First-principles data

Q: What does r2SCAN+U give for lithium manganese oxide (LiMn$_2$O$_4$) in Imma, no. 74?
A: The calculated E$_g$ of the Li-free host is 2.26 eV.